Simulation summary

## gas-phase ligand exchange Ti(N(CH3)2)3Cp + AlH3 → TiH(N(CH3)2)3 + AlH2Cp
transition-state theory with Eckart tunneling on PBE0-D3(BJ)//ωB97X-D3(BJ) results
remark: not checked against measurements
log10 of the high-pressure-limit rate constant (cm³ molecule⁻¹ s⁻¹) at 100 °C: -15.3
log10 of the high-pressure-limit rate constant (cm³ molecule⁻¹ s⁻¹) at 200 °C: -14.8
log10 of the high-pressure-limit rate constant (cm³ molecule⁻¹ s⁻¹) at 300 °C: -14.7
log10 of the high-pressure-limit rate constant (cm³ molecule⁻¹ s⁻¹) at 400 °C: -14.6

## Cl_O defect in a-In-Zn-O (In/Zn = 5/1), mean over sites
r2SCAN + transition-state theory results
remark: a learned potential made the glass; not checked against measurements; a lower hop is often missed; one hop doesn't show how mobile it is
log10 of the Cl hopping rate in s⁻¹ over the lowest barrier, charge state +1, at 100 °C: -13.8
log10 of the Cl hopping rate in s⁻¹ over the lowest barrier, charge state +1, at 250 °C: -6.1
log10 of the Cl hopping rate in s⁻¹ over the lowest barrier, charge state +1, at 400 °C: -1.9

## Zn at the coincidence interface of Cu(111) with Al-terminated wurtzite AlN(0001), one solute atom per 0.72 nm², matched at 13:9 surface cells, rotated by 13.9°, AlN strained by -2.2% and -2.2%
PBEsol results
remark: the same calculation in r2SCAN missed its lab check; an idealized interface, with no sites tried inside the AlN; the conductor would break within itself first; includes a transfer of charge that parted faces wouldn't have
Rice-Wang change in work of separation per solute atom, solute on the AlN fracture surface (negative if embrittling): 0.07 eV

## monoclinic HfO2 (space group P21/c), N on O's site next to Y on Hf's site, charge +3, spin 1/2, on the O site with 3 Hf at a mean 2.08 Å, about C1 symmetry, nucleus: Hf with 7 O at 2.03 to 2.31 Å, 3.08 Å from the atom with the most spin
PBEsol on HSE06 geometries results
N↑ − N↓ in the atom's Voronoi cell: 0.012 electrons

## oxidation of the Ge-Ge bond in the Ge(OH)3-GeH3 cluster (a model for germanium) by H2O2 in the presence of HCl in aqueous medium, 3 further explicit waters, etchant at 1 mol/L, its parts already together, a second alternative to the lowest path found, multistep oxidation
PBE0-D3(BJ)/SMD//B3LYP-D4 results
remark: this method missed its lab check; rough, as a constrained structure stands in for a saddle; ωB97M-V's barriers for Ge and SiGe are far above those from measured etch rates
ΔG‡(25 °C, largest rise from reactants or any earlier minimum): 117.7 kJ/mol

## Pt on Zr's site in amorphous ZrB2, mean over sites
RPBE on r2SCAN geometries results
remark: not checked against measurements; a learned potential made the glass
substitution energy with bulk Pt and bulk Zr as reference states: 1.52 eV

## β-Si3N4, Cd_Si center, charge -1, spin 1/2, about Cs symmetry
HSE06 results
combined contribution of all cadmium atoms to the net spin magnetisation: 0.01 electrons
combined contribution of all nitrogen atoms to the net spin magnetisation: 0.98 electrons
combined contribution of all silicon atoms to the net spin magnetisation: 0.01 electrons

## a-SiOₓ (x = 1.5, Si44O66 model), reaction Si-O + H2 → Si-H + H-O of one molecule with one Si-O bond, at one 1.6 Å bond picked as typical, with the attacked Si bonded to 4 O, and the leaving O to 2 Si at an angle of 156° to the bond
PBE0-D3(BJ) on r2SCAN+rVV10 geometries results
remark: the glass is a bond-switching model
calculated E_LUMO − E_HOMO at Γ for the starting cell without the molecule: 4.58 eV
calculated Eg(Γ) of the cell in the reactant complex: 4.56 eV

## amorphous InGaZnO4 generated with a cooling rate of 3 K/ps, O atom (bonded to 3 In and 1 Ga; 3.40 Å from the defect) at an O vacancy with one H 2.9 Å away (charge -1; as H on metal; the missing O was bonded to 3 In; the metals nearest to the vacant site are In at 1.9 Å, In at 1.9 Å, In at 2.0 Å, Zn at 2.9 Å and Ga at 3.5 Å)
HSE06 on r2SCAN geometries results
remark: such values missed their lab check; a learned potential made the glass; metals trap two of the electrons, and in HSE06 such forms are almost never as stable as charge +1; includes a lasting rearrangement of the glass
C_Q(¹⁷O): -2.59 MHz

## gaseous WCpH, name: (cyclopentadienyl)hydridotungsten
binary-encounter-Bethe (BEB) theory on G0W0 levels//ωB97X-D3(BJ) results
remark: not checked against measurements
electron-impact ionisation rate coefficient for Maxwellian electrons at kT = 2 eV: 2.3e-15 m³/s
electron-impact ionisation rate coefficient for Maxwellian electrons at kT = 3 eV: 1.1e-14 m³/s
electron-impact ionisation rate coefficient for Maxwellian electrons at kT = 5 eV: 4.6e-14 m³/s
electron-impact ionisation rate coefficient for Maxwellian electrons at kT = 10 eV: 1.8e-13 m³/s

## α-cristobalite SiO2(101) with a single-silanol surface concentration of 4.9 × 10¹⁴ cm⁻², reaction Al-O-H* + TiCl4 → Al-O-TiCl3* + HCl (next cycle's ligand exchange; following O-H* + AlMe3 → O-AlMe2* + CH4 and then O-AlMe2* + H2O → O-AlMe(OH)* + CH4 and then O-AlMe(OH)* + H2O → O-Al(OH)2* + CH4; the grafted Al is bonded to one O and one OH of the surface), 1.63 nm² cell
transition-state theory on RPBE//r2SCAN+rVV10 results
remark: r2SCAN+rVV10 missed its lab check on barriers; the starting surface has a lower form
log10 of the reaction rate per free site (s⁻¹) from the gas phase at 1 Torr and 300 °C: -1.9
log10 of the reaction rate per free site (s⁻¹) from the gas phase at 1 Torr and 400 °C: -1.5

## ZrO2 (space group P4_2/nmc, tetragonal), brittle cleavage parallel to the (100) crystallographic plane, tetragonal structure, cut between atomic planes 1.80 Å apart, with Zr and O outermost on both sides
r2SCAN results
remark: on a k-mesh that may miss the band edges
calculated band gap at a rigid opening of 0.15 Å: 4.41 eV
calculated band gap at a rigid opening of 0.3 Å: 4.19 eV
calculated band gap at a rigid opening of 0.45 Å: 4.00 eV
calculated band gap at a rigid opening of 0.49 Å: 3.96 eV
calculated band gap at a rigid opening of 0.6 Å: 3.84 eV
calculated band gap at a rigid opening of 0.8 Å: 3.68 eV

## a single W adatom on Au(111) under 3% of biaxial compression
r2SCAN+rVV10 results
remark: a lower site may have been missed; the adatom is metastable, as it's lower once it enters or rearranges the surface
shortest adatom–Au bond length at the global-minimum site: 2.60 Å
height above the topmost atom of the clean surface at the most stable adsorption site: 1.92 Å
net Bader charge at the lowest-energy adsorption site: 0.71 e
unsigned Hirshfeld spin moment of the adatom in its ground-state adsorption site: 3.54 Bohr magnetons

## In-Ga-Zn oxide (amorphous, 1:3:2 metal atomic ratio), O atom (bonded to 1 Ga and 2 Zn; 2.89 Å from the defect) at interstitial H (charge +1; as a hydroxyl; nearest metals Zn at 2.3 Å, Ga at 2.3 Å, Zn at 2.8 Å, Ga at 2.9 Å and Ga at 3.0 Å)
HSE06 on r2SCAN geometries results
remark: such values missed their lab check; a learned potential made the glass; includes a lasting rearrangement of the glass
C_Q(¹⁷O): -2.81 MHz

## aqueous cleavage of the Hf-O bond of Hf(OSiH3)2(OH)-OSiH3 (a cluster model of a silicate of Hf) by water, 3 further explicit waters, in pure water, hydrolysis
r2SCAN-D4/SMD//B3LYP-D4 results
remark: this method missed its lab check; includes the metal's uptake of water; the metal may hold too few waters; forms with a further bridge, which can be much lower, were left out
Gibbs free energy of association of the separated reactants into the reactant complex at 25 °C: -43.3 kJ/mol
free energy barrier to Hf–O bond breaking measured from the isolated reactants at 25 °C: 11.9 kJ/mol
relative Gibbs energy of the post-reaction complex (25 °C, separated reactants as zero): -28.9 kJ/mol

## Ta(NtBu)(NEt2)3 adsorbed on bare bixbyite In2O3(111), coverage 0.56 per nm², intact
r2SCAN+rVV10 results
adsorbate net charge from Bader analysis: 0.20 e
vacuum level shift ΔE_vac due to adsorption: -0.91 eV

## OH* on Rh(211) with C5H5 preadsorbed at 1.7 nm⁻², 1.78 nm² cell
RPBE//rev-vdW-DF2 results
remark: the same calculation in rev-vdW-DF2 missed its lab check on clean surfaces; the search may have missed a lower arrangement of the layer; the clean surface's cell may differ in width
ΔE_ads relative to the clean surface (positive = weaker adsorption): 0.05 eV

## ordered Hf0.5Zr0.5O2 (space group Cmmm, orthorhombic), Ar_i center
DD-RSH-CAM results
remark: the carriers may be the host's own; a lower state may be missing; the guest may have taken a host atom's site; this method missed its lab check
(2+/0) level relative to the valence band maximum: 2.62 eV
(2+/0) level's depth below the conduction band minimum: 3.90 eV

## TiN(100) surface without adsorbates, one impact of a neutral 25 eV Xe atom, incident along the normal, on a line that passes 1.08 Å from N at the top and 1.12 Å from Ti 0.2 Å below the top, slab at 0 K, depths below the host's highest atom, negative above it
r2SCAN molecular dynamics results
remark: one trajectory, not a mean
nearest-neighbor distance dNN of the projectile at 60.6 fs: 2.13 Å
nearest-neighbor distance dNN of the projectile at 102.7 fs: 2.52 Å
nearest-neighbor distance dNN of the projectile at 175.7 fs: 2.56 Å
nearest-neighbor distance dNN of the projectile at 198.1 fs: 2.60 Å
nearest-neighbor distance dNN of the projectile at 216.1 fs: 2.81 Å
nearest-neighbor distance dNN of the projectile at 250.6 fs: 3.58 Å

## aqueous cleavage of the Zn-O bond of Zn(OH)(H2O)2-OZn(OH)(H2O)2 (a cluster model of an oxide of In, Ga, Zn or Sn, such as IGZO or ITO) by water (helped by NH3), 3 further explicit waters, etchant at 1 mol/L, hydrolysis
ωB97M-V/SMD//B3LYP-D4 results
remark: this method missed its lab check; the change with temperature is unreliable; the metal has fewer neighbors than in many solids, so may react far more easily than its film; the metal may hold too few waters; ωB97M-V's barriers on metals are below measured ones; forms with a further bridge, which can be much lower, were left out
overall free-energy barrier ΔG‡ (80 °C, largest climb from the reactants or any earlier minimum, even an off-pathway one): 57.5 kJ/mol
lg(k/s⁻¹) per bond from Eyring theory at 80 °C and c(etchant) = 1 mol/L: 4.4

## amorphous In-Ga-O with In:Ga = 1:5, O atom (of those within 4 Å) whose 1s level changes most at an O vacancy (charge +2)
r2SCAN with half a core hole results
remark: such values missed their lab check; a learned potential made the glass; some sites aren't minima in HSE06; most sites include a lasting rearrangement of the glass
highest value over 38 sites of the oxygen K-edge X-ray absorption onset shift, referenced to the same atom without the defect: 0.87 eV
O K-edge onset shift std. dev. (1σ, 38 sites): 0.70 eV
O K-edge XANES onset-energy shift relative to the defect-free host at the same atom, averaged over the 4 sites coordinated by 2 Ga: -1.35 eV
O K-edge XANES onset-energy shift relative to the defect-free host at the same atom, averaged over the 20 sites coordinated by 3 Ga: 0.23 eV
shift in the O K-edge absorption threshold from that of the same atom with no defect, average of the 4 sites with bonds to 2 indium and 2 gallium atoms: 0.20 eV
shift in the O K-edge absorption threshold from that of the same atom with no defect, average of the 6 sites with bonds to 1 indium and 2 gallium atoms: -0.39 eV

## TS2 for H3O⁺-promoted hydrolytic cleavage of the Si–O bond of SiH2(GeH3)–OH, a cluster model of SiGe, in water, 3 further explicit waters, etchant at 1 mol/L, associative path; at this point: Si-O breaks and H transfer
ωB97M-V/SMD//B3LYP-D4 results
Si-O Wiberg bond order (bond to the leaving group): 0.12
IAO net charge q(Si) of the central atom: 0.85 e
IAO atomic charge on the departing O atom: -0.75 e

## reaction ScCp2Cl(g) + 5 Al(CH3)3(g) + 1/2 H2(g) → Al3Sc(s) + AlCp(g) + AlCl(g) + CpH(g) + 15 CH3(g)
optB88-vdW//rev-vdW-DF2 results
remark: this method missed its lab check, putting depositions too far uphill
E_elec(products) − E_elec(reactants): 30.41 eV
ΔG_rxn (200 °C, each gas at 1 bar): 21.77 eV
ΔG_rxn (300 °C, each gas at 1 bar): 20.24 eV
ΔG_rxn (400 °C, each gas at 1 bar): 18.74 eV

## H-covered In0.5Ga0.5P(001)-2×2, band of the Zn-C stretch of CH3 bonded to Zn (one mode per cell) at the reacting site after the step Zn(CH3)2(g) + H* → ZnCH3* + CH4(g) (at a surface P atom; with one H on each dimer), 1.3 nm² cell
r2SCAN+rVV10 results
remark: the product may have lower forms
harmonic wavenumber: 588 1/cm
harmonic frequency of the deuterated isotopologue (D replacing H): 539 1/cm